Relaxed structures from a DFT study of these cases:
- HfCl4 adsorbed on a full inhibitor layer of 1,2-ethanedithiol (bound by ethanedithiol + OH* → C2H5S2* + H2O; 3.3 per nm²) on amorphous HfO2 with 6.7 OH per nm²
- the reaction [C2H5S2]* + HfCl4 → Cl* + [C2H5S2]HfCl3 at a full inhibitor layer of 1,2-ethanedithiol (bound by ethanedithiol + OH* → C2H5S2* + H2O; 3.3 per nm²) on amorphous HfO2 with 6.7 OH per nm²
- the reaction HfCl4 → HfCl3* + Cl* at a full inhibitor layer of 1,2-ethanedithiol (bound by ethanedithiol + OH* → C2H5S2* + H2O; 3.3 per nm²) on amorphous HfO2 with 6.7 OH per nm²
- the reaction O-H* + HfCl4 → O-HfCl3* + HCl at a full inhibitor layer of 1,2-ethanedithiol (bound by ethanedithiol + OH* → C2H5S2* + H2O; 3.3 per nm²) on amorphous HfO2 with 6.7 OH per nm²
- HfCl4 adsorbed on a full inhibitor layer of 1,2-ethanedithiol (bound by ethanedithiol + OH* → C2H5S2* + H2O; 3.3 per nm²), less one molecule per cell, on amorphous HfO2 with 6.7 OH per nm²
- the reaction HfCl4 → HfCl3* + Cl* at a full inhibitor layer of 1,2-ethanedithiol (bound by ethanedithiol + OH* → C2H5S2* + H2O; 3.3 per nm²), less one molecule per cell, on amorphous HfO2 with 6.7 OH per nm²
- the reaction O-H* + HfCl4 → O-HfCl3* + HCl at a full inhibitor layer of 1,2-ethanedithiol (bound by ethanedithiol + OH* → C2H5S2* + H2O; 3.3 per nm²), less one molecule per cell, on amorphous HfO2 with 6.7 OH per nm²
- the reaction [C2H4S2]H* + HfCl4 → [C2H4S2]HfCl3* + HCl at a full inhibitor layer of 1,2-ethanedithiol (bound by ethanedithiol + OH* → C2H5S2* + H2O; 3.3 per nm²), less one molecule per cell, on amorphous HfO2 with 6.7 OH per nm²

They can include metastable forms and reference structures, such as a clean host or a free molecule. Learned potentials proposed many of the starting structures, and made any amorphous part.

A slab (C8Cl4H30Hf29O59S8), relaxed in r2SCAN+rVV10 with the first 49 atoms held:
138
Lattice="11.0452 0 0 -0.3012 10.8186 0 0 0 30" pbc="T T F"
H 3.936 6.808 6
O 4.147 7.473 6.655
H 0.503 1.544 7.021
H 2.618 3.776 7.005
O 1.034 0.885 7.479
O 1.971 3.436 7.627
H 6.892 8.544 7.691
O 1.544 9.102 7.87
O 9.528 8.735 8.066
Hf 3.057 7.979 8.209
H 4.377 10.627 8.22
O 2.018 6.307 8.3
O 4.565 9.685 8.312
O 6.901 8.257 8.61
Hf -0.088 9.996 8.559
O 10.165 4.413 8.75
Hf 2.333 1.742 8.914
O 4.261 1.958 8.916
Hf 1.026 4.792 8.981
H 6.879 6.044 8.958
O 9.872 0.572 9.287
O 6.962 5.309 9.578
O 7.571 2.533 9.751
Hf 8.725 8.243 9.782
O 1.72 0.124 9.932
Hf 5.617 9.168 10.042
O 1.548 3.061 10.13
Hf 8.717 4.309 10.109
O 3.958 7.954 10.117
Hf 5.618 2.347 10.356
O 9.403 6.454 10.389
O 10.53 9.066 10.431
O 5.564 0.263 10.567
Hf 8.797 1.012 10.78
O 7.66 9.826 10.836
O 0.983 5.385 10.872
O 5.046 4.194 10.951
O 6.887 7.56 10.973
O 9.74 2.813 11.216
Hf 6.206 5.764 11.69
O 1.466 8.172 11.661
Hf 0.733 10.249 11.7
Hf -0.152 6.857 11.828
Hf 0.517 3.438 11.92
O 7.726 4.499 11.956
O 4.279 2.079 12.061
O 6.846 1.814 12.203
Hf 3.387 7.977 12.179
O 5.192 9.052 12.168
O 10.017 0.181 12.226
O 1.035 1.507 12.353
O 4.179 6.127 12.355
O 10.281 5.035 12.603
O 2.814 10.171 12.575
Hf 5.176 0.299 12.701
Hf 3.981 3.944 12.76
O 9.408 8.105 12.797
Hf 7.374 8.725 12.774
O 2.049 4.113 13.153
O 6.786 6.881 13.453
Hf 7.485 3.099 13.599
O 5.781 4.42 13.62
O 6.683 10.456 13.579
O 0.452 9.9 13.718
O 0.406 6.828 13.914
Hf 10.809 1.064 13.979
O 8.874 1.767 14.16
O -0.021 3.147 14.199
O 3.008 8.08 14.262
H 5.705 4.928 14.487
O 4.407 0.083 14.634
O 3.854 2.84 14.579
Hf 10.264 5.115 14.592
Hf 10.143 8.582 14.741
O 8.286 4.715 14.784
Hf 2.224 10.037 14.764
O 6.411 1.888 14.903
O 7.93 8.705 14.897
O 1.601 1.237 15.049
Hf 1.905 3.339 15.091
Hf 7.956 0.273 15.258
O 3.286 5.244 15.281
Hf 7.502 6.655 15.326
O 9.628 10.51 15.312
Hf 1.913 6.792 15.376
O 9.531 6.795 15.628
O 0.815 4.985 15.838
O 0.921 8.581 15.832
Hf 4.669 1.625 15.935
O 5.896 5.618 15.93
O 3.035 3.116 16.946
Hf 4.423 4.875 16.924
S 8.614 1.977 17.186
H 6.534 3.027 17.189
O 5.546 3.094 17.2
S 6.033 10.46 17.16
O 7.122 7.58 17.295
H 6.784 8.516 17.296
S 2.869 10.661 17.297
H 1.1 1.133 17.386
H 2.76 2.802 17.848
S 2.915 6.87 17.778
H 0.588 10.258 17.805
H 6.567 7.074 17.941
C 1.531 0.312 17.961
H 8.303 4.812 17.979
H 0.546 6.744 18.117
H 9.073 0.001 18.491
C 8.396 0.854 18.604
C 6.967 0.366 18.726
H 1.304 5.278 18.702
C 1.397 6.363 18.689
H 6.294 1.185 18.987
C 8.249 5.033 19.048
S 5.5 5.584 19.207
H 8.376 6.103 19.205
H 6.744 3.509 19.342
C 1.573 0.641 19.441
H 8.676 1.389 19.516
H 6.565 10.408 19.487
C 6.95 4.533 19.652
H 0.562 0.849 19.797
H 3.747 1.586 19.83
S 9.683 4.159 19.769
S 2.523 2.143 19.867
H 1.687 10.644 20.033
C 1.324 6.951 20.082
H 1.585 8.01 20.08
Cl 4.348 8.849 20.181
H 0.304 6.836 20.456
H 6.998 4.553 20.74
H 2.523 4.962 20.78
H 9.569 4.713 20.991
S 2.419 6.186 21.323
Cl 7.397 7.424 21.487
Hf 5.066 7.024 21.559
Cl 5.015 4.81 22.484
Cl 4.506 8.087 23.555

A slab (C8Cl4H30Hf29O59S8), relaxed in r2SCAN+rVV10 with the first 49 atoms held:
138
Lattice="11.0452 0 0 -0.3012 10.8186 0 0 0 30" pbc="T T F"
H 3.936 6.808 6
O 4.147 7.473 6.655
H 0.503 1.544 7.021
H 2.618 3.776 7.005
O 1.034 0.885 7.479
O 1.971 3.436 7.627
H 6.892 8.544 7.691
O 1.544 9.102 7.87
O 9.528 8.735 8.066
Hf 3.057 7.979 8.209
H 4.377 10.627 8.22
O 2.018 6.307 8.3
O 4.565 9.685 8.312
O 6.901 8.257 8.61
Hf -0.088 9.996 8.559
O 10.165 4.413 8.75
Hf 2.333 1.742 8.914
O 4.261 1.958 8.916
Hf 1.026 4.792 8.981
H 6.879 6.044 8.958
O 9.872 0.572 9.287
O 6.962 5.309 9.578
O 7.571 2.533 9.751
Hf 8.725 8.243 9.782
O 1.72 0.124 9.932
Hf 5.617 9.168 10.042
O 1.548 3.061 10.13
Hf 8.717 4.309 10.109
O 3.958 7.954 10.117
Hf 5.618 2.347 10.356
O 9.403 6.454 10.389
O 10.53 9.066 10.431
O 5.564 0.263 10.567
Hf 8.797 1.012 10.78
O 7.66 9.826 10.836
O 0.983 5.385 10.872
O 5.046 4.194 10.951
O 6.887 7.56 10.973
O 9.74 2.813 11.216
Hf 6.206 5.764 11.69
O 1.466 8.172 11.661
Hf 0.733 10.249 11.7
Hf -0.152 6.857 11.828
Hf 0.517 3.438 11.92
O 7.726 4.499 11.956
O 4.279 2.079 12.061
O 6.846 1.814 12.203
Hf 3.387 7.977 12.179
O 5.192 9.052 12.168
O 10.01 0.19 12.234
O 1.034 1.508 12.349
O 4.181 6.13 12.356
O 10.276 5.034 12.591
O 2.812 10.172 12.574
Hf 5.172 0.298 12.696
Hf 3.983 3.947 12.753
O 9.401 8.119 12.786
Hf 7.367 8.715 12.785
O 2.048 4.123 13.15
O 6.808 6.872 13.476
Hf 7.479 3.099 13.607
O 5.783 4.412 13.602
O 6.67 10.455 13.586
O 0.453 9.911 13.714
O 0.403 6.832 13.897
Hf 10.807 1.07 13.978
O 8.867 1.762 14.204
O -0.025 3.152 14.192
O 2.986 8.086 14.254
H 5.721 4.914 14.492
O 4.388 0.1 14.633
O 3.858 2.87 14.587
Hf 10.251 5.119 14.577
Hf 10.132 8.593 14.725
O 8.293 4.695 14.787
Hf 2.218 10.036 14.757
O 6.41 1.898 14.932
O 7.922 8.719 14.913
O 1.608 1.252 15.042
Hf 1.901 3.367 15.085
Hf 7.948 0.251 15.264
O 3.241 5.258 15.307
O 9.629 10.513 15.307
Hf 7.503 6.641 15.378
Hf 1.883 6.799 15.375
O 9.531 6.81 15.58
O 0.901 8.597 15.826
Hf 4.652 1.635 15.935
O 0.782 4.989 15.851
O 5.889 5.541 15.858
O 3.026 3.124 16.948
Hf 4.45 4.872 16.933
S 5.893 10.467 17.106
H 6.512 3.022 17.239
O 5.531 3.066 17.245
O 6.922 7.623 17.245
H 6.498 8.522 17.214
H 0.97 1.096 17.271
S 8.634 1.791 17.318
S 2.787 10.691 17.354
S 3.153 7.086 17.593
H 0.475 10.208 17.623
H 2.689 2.802 17.808
C 1.373 0.274 17.863
H 6.416 7.061 17.893
H 8.85 4.021 18.048
S 8.822 5.368 18.245
H 8.554 10.553 18.566
C 6.784 0.296 18.716
C 8.257 0.645 18.681
H 1.022 5.243 18.654
H 6.183 1.178 18.946
H 1.266 7.726 18.9
C 2.113 7.065 19.093
S 5.312 5.664 19.186
C 1.238 0.565 19.341
H 6.69 3.663 19.403
C 1.671 5.656 19.43
H 6.27 10.35 19.466
H 0.192 0.735 19.6
H 8.543 1.113 19.626
H 2.546 5.021 19.58
S 2.069 2.118 19.82
C 6.643 4.633 19.9
C 7.995 5.326 19.871
H 2.722 7.483 19.896
H 1.336 10.596 19.979
H 3.276 1.635 20.154
H 7.898 6.372 20.167
H 8.676 4.839 20.57
H 6.361 4.461 20.942
S 0.674 5.611 20.962
Cl 10.13 2.644 21.167
H 1.577 6.233 21.742
Cl 3.418 3.899 22.128
Hf 1.161 3.122 22.272
Cl 1.554 0.997 23.156
Cl 0.417 4.314 24.126

A slab (C8H30Hf28O59S8), relaxed in r2SCAN+rVV10 with the first 49 atoms held:
133
Lattice="11.0452 0 0 -0.3012 10.8186 0 0 0 30" pbc="T T F"
H 3.936 6.808 6
O 4.147 7.473 6.655
H 0.503 1.544 7.021
H 2.618 3.776 7.005
O 1.034 0.885 7.479
O 1.971 3.436 7.627
H 6.892 8.544 7.691
O 1.544 9.102 7.87
O 9.528 8.735 8.066
Hf 3.057 7.979 8.209
H 4.377 10.627 8.22
O 2.018 6.307 8.3
O 4.565 9.685 8.312
O 6.901 8.257 8.61
Hf -0.088 9.996 8.559
O 10.165 4.413 8.75
Hf 2.333 1.742 8.914
O 4.261 1.958 8.916
Hf 1.026 4.792 8.981
H 6.879 6.044 8.958
O 9.872 0.572 9.287
O 6.962 5.309 9.578
O 7.571 2.533 9.751
Hf 8.725 8.243 9.782
O 1.72 0.124 9.932
Hf 5.617 9.168 10.042
O 1.548 3.061 10.13
Hf 8.717 4.309 10.109
O 3.958 7.954 10.117
Hf 5.618 2.347 10.356
O 9.403 6.454 10.389
O 10.53 9.066 10.431
O 5.564 0.263 10.567
Hf 8.797 1.012 10.78
O 7.66 9.826 10.836
O 0.983 5.385 10.872
O 5.046 4.194 10.951
O 6.887 7.56 10.973
O 9.74 2.813 11.216
Hf 6.206 5.764 11.69
O 1.466 8.172 11.661
Hf 0.733 10.249 11.7
Hf -0.152 6.857 11.828
Hf 0.517 3.438 11.92
O 7.726 4.499 11.956
O 4.279 2.079 12.061
O 6.846 1.814 12.203
Hf 3.387 7.977 12.179
O 5.192 9.052 12.168
O 10.011 0.191 12.233
O 1.033 1.509 12.351
O 4.182 6.13 12.357
O 10.278 5.034 12.592
O 2.812 10.176 12.574
Hf 5.168 0.296 12.696
Hf 3.981 3.946 12.754
O 9.4 8.118 12.787
Hf 7.368 8.711 12.785
O 2.046 4.122 13.151
O 6.806 6.869 13.476
Hf 7.48 3.099 13.606
O 5.782 4.409 13.603
O 6.672 10.453 13.582
O 0.453 9.909 13.714
O 0.4 6.838 13.9
Hf 10.81 1.07 13.98
O 8.87 1.764 14.205
O -0.023 3.154 14.201
O 2.985 8.088 14.247
H 5.719 4.911 14.494
O 4.393 0.095 14.636
O 3.854 2.863 14.582
Hf 10.253 5.124 14.579
Hf 10.133 8.589 14.729
O 8.293 4.695 14.79
Hf 2.214 10.042 14.761
O 6.415 1.893 14.932
O 7.919 8.715 14.913
O 1.609 1.247 15.043
Hf 1.902 3.372 15.092
Hf 7.948 0.249 15.255
O 3.238 5.252 15.3
O 9.627 10.511 15.305
Hf 7.497 6.639 15.38
Hf 1.894 6.807 15.375
O 9.527 6.809 15.59
O 0.786 4.999 15.849
O 0.905 8.599 15.831
Hf 4.65 1.638 15.933
O 5.882 5.539 15.856
Hf 4.439 4.878 16.932
O 3.031 3.127 16.951
S 5.923 10.468 17.114
H 6.518 3.034 17.203
O 5.538 3.069 17.23
O 6.911 7.625 17.246
H 6.486 8.524 17.219
H 1.096 1.268 17.341
S 8.651 1.796 17.309
S 2.808 10.709 17.341
S 3.237 7.14 17.544
H 0.475 10.403 17.709
H 2.733 2.832 17.847
C 1.455 0.417 17.918
H 8.788 3.998 17.88
H 6.419 7.064 17.899
S 8.731 5.325 18.196
H 0.726 5.716 18.386
H 8.591 10.599 18.611
C 6.805 0.301 18.724
C 8.274 0.68 18.696
H 1.518 8.04 18.91
H 6.188 1.171 18.955
C 2.183 7.185 19.036
S 5.299 5.603 19.223
C 1.407 5.897 19.22
H 6.577 3.539 19.331
H 2.086 5.046 19.3
C 1.435 0.724 19.403
H 6.304 10.345 19.469
H 8.536 1.176 19.636
H 3.665 1.525 19.631
H 0.428 1.029 19.697
C 7.985 5.095 19.844
S 2.492 2.131 19.894
C 6.594 4.486 19.872
H 2.849 7.369 19.881
H 1.419 10.679 20.004
H 7.98 6.09 20.295
H 8.677 4.48 20.424
S 0.336 5.939 20.689
H 6.332 4.28 20.914
H 1.329 5.981 21.594

A slab (C8H30Hf28O59S8), relaxed in r2SCAN+rVV10 with the first 49 atoms held:
133
Lattice="11.0452 0 0 -0.3012 10.8186 0 0 0 30" pbc="T T F"
H 3.936 6.808 6
O 4.147 7.473 6.655
H 0.503 1.544 7.021
H 2.618 3.776 7.005
O 1.034 0.885 7.479
O 1.971 3.436 7.627
H 6.892 8.544 7.691
O 1.544 9.102 7.87
O 9.528 8.735 8.066
Hf 3.057 7.979 8.209
H 4.377 10.627 8.22
O 2.018 6.307 8.3
O 4.565 9.685 8.312
O 6.901 8.257 8.61
Hf -0.088 9.996 8.559
O 10.165 4.413 8.75
Hf 2.333 1.742 8.914
O 4.261 1.958 8.916
Hf 1.026 4.792 8.981
H 6.879 6.044 8.958
O 9.872 0.572 9.287
O 6.962 5.309 9.578
O 7.571 2.533 9.751
Hf 8.725 8.243 9.782
O 1.72 0.124 9.932
Hf 5.617 9.168 10.042
O 1.548 3.061 10.13
Hf 8.717 4.309 10.109
O 3.958 7.954 10.117
Hf 5.618 2.347 10.356
O 9.403 6.454 10.389
O 10.53 9.066 10.431
O 5.564 0.263 10.567
Hf 8.797 1.012 10.78
O 7.66 9.826 10.836
O 0.983 5.385 10.872
O 5.046 4.194 10.951
O 6.887 7.56 10.973
O 9.74 2.813 11.216
Hf 6.206 5.764 11.69
O 1.466 8.172 11.661
Hf 0.733 10.249 11.7
Hf -0.152 6.857 11.828
Hf 0.517 3.438 11.92
O 7.726 4.499 11.956
O 4.279 2.079 12.061
O 6.846 1.814 12.203
Hf 3.387 7.977 12.179
O 5.192 9.052 12.168
O 10.005 0.185 12.233
O 1.026 1.505 12.344
O 4.181 6.129 12.354
O 10.281 5.036 12.599
O 2.81 10.172 12.574
Hf 5.167 0.296 12.702
Hf 3.986 3.947 12.759
O 9.407 8.106 12.801
Hf 7.374 8.727 12.775
O 2.052 4.114 13.146
O 6.789 6.883 13.45
Hf 7.482 3.094 13.603
O 5.787 4.417 13.613
O 6.675 10.455 13.584
O 0.447 9.903 13.713
O 0.408 6.828 13.917
Hf 10.806 1.065 13.977
O 8.871 1.766 14.194
O -0.02 3.15 14.196
O 3.007 8.087 14.266
H 5.717 4.919 14.493
O 4.392 0.089 14.637
O 3.864 2.849 14.58
Hf 10.267 5.118 14.586
Hf 10.145 8.583 14.746
O 8.294 4.71 14.781
Hf 2.211 10.044 14.764
O 6.415 1.887 14.923
O 7.928 8.704 14.906
O 1.612 1.243 15.021
Hf 1.913 3.357 15.083
Hf 7.949 0.258 15.268
O 3.272 5.254 15.274
Hf 7.506 6.643 15.32
O 9.628 10.51 15.312
Hf 1.914 6.793 15.386
O 9.534 6.793 15.628
O 0.807 4.984 15.844
O 0.924 8.604 15.824
Hf 4.662 1.628 15.939
O 5.909 5.58 15.891
O 3.04 3.133 16.936
Hf 4.449 4.869 16.929
S 5.937 10.386 17.103
O 5.539 3.064 17.236
H 1.148 1.412 17.283
S 8.572 1.856 17.287
H 6.524 2.977 17.258
O 7.115 7.513 17.312
H 6.759 8.438 17.291
S 2.783 10.747 17.35
H 0.415 10.576 17.647
H 2.75 2.86 17.846
H -0.105 6.668 17.827
S 2.918 6.868 17.788
C 1.437 0.546 17.876
H 6.531 6.991 17.932
H 8.125 4.649 18.227
H 1.56 4.952 18.437
H 8.647 10.604 18.479
C 8.301 0.655 18.632
C 6.85 0.22 18.706
H 1.305 8.791 18.674
C 1.687 5.966 18.823
C 0.336 6.653 18.827
H 6.207 1.06 18.977
S 5.346 5.631 19.198
C 8.041 4.86 19.297
C 1.371 0.871 19.355
H 6.406 10.245 19.444
H 8.271 5.914 19.46
H 10.715 6.072 19.469
S 0.356 8.328 19.514
H 8.585 1.126 19.577
H 0.356 1.19 19.605
H 6.418 3.473 19.559
H 3.6 1.628 19.744
C 6.662 4.503 19.817
H 2.12 5.92 19.822
S 2.425 2.274 19.862
H 1.626 0.019 19.986
S 9.348 3.833 20.059
H 6.641 4.593 20.905
H 9.275 4.397 21.279

A slab (C8H30Hf28O59S8), relaxed in r2SCAN+rVV10 with the first 49 atoms held:
133
Lattice="11.0452 0 0 -0.3012 10.8186 0 0 0 30" pbc="T T F"
H 3.936 6.808 6
O 4.147 7.473 6.655
H 0.503 1.544 7.021
H 2.618 3.776 7.005
O 1.034 0.885 7.479
O 1.971 3.436 7.627
H 6.892 8.544 7.691
O 1.544 9.102 7.87
O 9.528 8.735 8.066
Hf 3.057 7.979 8.209
H 4.377 10.627 8.22
O 2.018 6.307 8.3
O 4.565 9.685 8.312
O 6.901 8.257 8.61
Hf -0.088 9.996 8.559
O 10.165 4.413 8.75
Hf 2.333 1.742 8.914
O 4.261 1.958 8.916
Hf 1.026 4.792 8.981
H 6.879 6.044 8.958
O 9.872 0.572 9.287
O 6.962 5.309 9.578
O 7.571 2.533 9.751
Hf 8.725 8.243 9.782
O 1.72 0.124 9.932
Hf 5.617 9.168 10.042
O 1.548 3.061 10.13
Hf 8.717 4.309 10.109
O 3.958 7.954 10.117
Hf 5.618 2.347 10.356
O 9.403 6.454 10.389
O 10.53 9.066 10.431
O 5.564 0.263 10.567
Hf 8.797 1.012 10.78
O 7.66 9.826 10.836
O 0.983 5.385 10.872
O 5.046 4.194 10.951
O 6.887 7.56 10.973
O 9.74 2.813 11.216
Hf 6.206 5.764 11.69
O 1.466 8.172 11.661
Hf 0.733 10.249 11.7
Hf -0.152 6.857 11.828
Hf 0.517 3.438 11.92
O 7.726 4.499 11.956
O 4.279 2.079 12.061
O 6.846 1.814 12.203
Hf 3.387 7.977 12.179
O 5.192 9.052 12.168
O 10.008 0.188 12.231
O 1.034 1.504 12.348
O 4.177 6.127 12.355
O 10.266 5.032 12.58
O 2.814 10.168 12.577
Hf 5.178 0.297 12.705
Hf 3.979 3.942 12.758
O 9.408 8.11 12.797
Hf 7.366 8.709 12.789
O 2.051 4.122 13.151
O 6.798 6.866 13.443
Hf 7.477 3.099 13.601
O 5.775 4.435 13.638
O 6.678 10.446 13.606
O 0.447 9.91 13.713
O 0.424 6.808 13.892
Hf 10.798 1.065 13.975
O 8.866 1.783 14.195
O -0.022 3.144 14.17
O 3 8.086 14.273
H 5.659 4.982 14.465
O 4.386 0.126 14.63
O 3.854 2.856 14.579
Hf 10.262 5.105 14.56
Hf 10.137 8.592 14.733
Hf 2.224 10.038 14.749
O 8.278 4.721 14.787
O 6.41 1.907 14.916
O 7.927 8.662 14.927
O 1.593 1.242 15.047
Hf 1.912 3.335 15.086
Hf 7.934 0.281 15.29
O 3.265 5.274 15.322
Hf 7.528 6.626 15.345
O 9.606 10.51 15.304
Hf 1.877 6.79 15.378
O 9.582 6.791 15.598
O 0.793 4.959 15.815
O 0.91 8.6 15.811
Hf 4.679 1.646 15.955
O 5.825 5.788 15.963
O 3.032 3.121 16.957
Hf 4.414 4.945 16.981
S 5.947 10.448 17.115
O 5.532 3.168 17.202
H 1.081 1.143 17.312
S 8.583 1.936 17.269
H 6.517 3.112 17.252
S 2.837 10.658 17.32
H 10.69 5.973 17.528
O 7.658 6.901 17.522
H 0.521 10.259 17.675
H 2.74 2.779 17.837
C 1.459 0.302 17.891
S 2.577 6.728 17.893
H 8.431 7.217 18.031
H 7.04 6.375 18.115
H 1.464 4.637 18.434
C -0.088 6.062 18.578
H 8.605 10.752 18.581
C 6.802 0.368 18.703
C 8.252 0.809 18.664
H 4.989 7.856 18.748
C 1.363 5.668 18.78
H 6.153 1.219 18.92
S 10.489 7.77 19.012
H 10.316 5.376 19.135
S 5.531 5.537 19.237
C 1.408 0.599 19.376
H 6.331 10.43 19.473
H 8.495 1.322 19.599
C 5.278 7.313 19.649
H 0.386 0.875 19.651
H 3.577 9.551 19.718
H 3.617 1.442 19.752
H 1.646 5.7 19.834
S 2.416 2.033 19.892
H 6.243 7.708 19.975
H 1.403 10.561 19.981
H 10.262 7.567 20.321
H 3.314 7.019 20.486
C 4.246 7.519 20.737
S 3.917 9.294 21.001
H 4.596 7.13 21.695

A slab (C8Cl4H30Hf29O59S8), relaxed in r2SCAN+rVV10 with the first 49 atoms held:
138
Lattice="11.0452 0 0 -0.3012 10.8186 0 0 0 30" pbc="T T F"
H 3.936 6.808 6
O 4.147 7.473 6.655
H 0.503 1.544 7.021
H 2.618 3.776 7.005
O 1.034 0.885 7.479
O 1.971 3.436 7.627
H 6.892 8.544 7.691
O 1.544 9.102 7.87
O 9.528 8.735 8.066
Hf 3.057 7.979 8.209
H 4.377 10.627 8.22
O 2.018 6.307 8.3
O 4.565 9.685 8.312
O 6.901 8.257 8.61
Hf -0.088 9.996 8.559
O 10.165 4.413 8.75
Hf 2.333 1.742 8.914
O 4.261 1.958 8.916
Hf 1.026 4.792 8.981
H 6.879 6.044 8.958
O 9.872 0.572 9.287
O 6.962 5.309 9.578
O 7.571 2.533 9.751
Hf 8.725 8.243 9.782
O 1.72 0.124 9.932
Hf 5.617 9.168 10.042
O 1.548 3.061 10.13
Hf 8.717 4.309 10.109
O 3.958 7.954 10.117
Hf 5.618 2.347 10.356
O 9.403 6.454 10.389
O 10.53 9.066 10.431
O 5.564 0.263 10.567
Hf 8.797 1.012 10.78
O 7.66 9.826 10.836
O 0.983 5.385 10.872
O 5.046 4.194 10.951
O 6.887 7.56 10.973
O 9.74 2.813 11.216
Hf 6.206 5.764 11.69
O 1.466 8.172 11.661
Hf 0.733 10.249 11.7
Hf -0.152 6.857 11.828
Hf 0.517 3.438 11.92
O 7.726 4.499 11.956
O 4.279 2.079 12.061
O 6.846 1.814 12.203
Hf 3.387 7.977 12.179
O 5.192 9.052 12.168
O 9.98 0.19 12.254
O 1.016 1.498 12.34
O 4.179 6.125 12.357
O 10.291 5.034 12.586
O 2.814 10.177 12.57
Hf 5.142 0.289 12.7
Hf 3.99 3.944 12.766
O 9.416 8.111 12.775
Hf 7.372 8.708 12.78
O 2.062 4.089 13.14
O 6.792 6.875 13.454
Hf 7.491 3.091 13.607
O 5.788 4.418 13.642
O 6.663 10.455 13.59
O 0.449 9.924 13.712
O 0.429 6.828 13.892
Hf 10.795 1.069 13.981
O -0.024 3.15 14.189
O 8.867 1.777 14.271
O 3.006 8.109 14.264
H 5.677 4.963 14.471
O 4.369 0.185 14.632
O 3.895 2.879 14.632
O 8.286 4.751 14.639
Hf 10.273 5.125 14.57
Hf 10.141 8.6 14.718
Hf 2.224 10.072 14.759
O 7.957 8.698 14.866
O 1.601 1.247 15.023
O 6.475 1.895 15.015
Hf 1.912 3.356 15.091
O 3.253 5.281 15.25
Hf 7.911 0.215 15.258
Hf 7.531 6.585 15.345
O 9.611 10.525 15.342
Hf 1.892 6.823 15.378
O 9.578 6.81 15.579
O 0.809 4.988 15.824
O 0.92 8.627 15.806
Hf 4.723 1.696 16.011
O 5.821 5.77 15.957
Hf 4.375 4.923 16.916
S 5.778 10.12 16.861
O 2.955 3.179 16.953
H 1.037 1.266 17.22
H 7.132 8.475 17.21
O 5.524 3.176 17.285
O 7.501 7.577 17.335
S 2.771 10.78 17.37
Cl 8.423 4.774 17.544
S 8.395 1.428 17.74
H 0.449 10.405 17.652
H 0.087 5.846 17.799
S 2.887 6.929 17.775
H 8.377 7.645 17.779
C 1.372 0.459 17.868
H 2.625 2.91 17.857
H 8.569 10.011 18.379
C 6.412 10.164 18.578
S 10.53 7.944 18.729
C 7.813 10.728 18.717
Hf 6.899 3.298 18.83
C 0.281 6.296 18.771
H 6.386 9.148 18.975
C 1.764 6.293 19.099
H 3.248 9.773 19.151
H 5.701 10.738 19.158
C 1.202 0.844 19.323
H 2.069 5.267 19.318
S 5.118 5.068 19.421
H 5.335 7.448 19.434
H 0.146 1.074 19.489
H 10.787 5.696 19.507
H 6.914 6.636 19.58
H 8.31 0.126 19.77
S 2.08 2.362 19.822
C 5.885 6.65 19.934
H 1.489 0.047 20.007
H 3.31 1.83 19.982
H 1.988 6.907 19.972
H 10.2 8.005 20.031
Cl 5.736 1.838 20.332
Cl 3.416 9.367 20.415
Cl 8.276 4.007 20.696
C 5.831 6.807 21.438
H 4.807 6.966 21.778
H 6.23 5.929 21.944
H 7.971 7.656 22.006
S 6.779 8.275 21.962
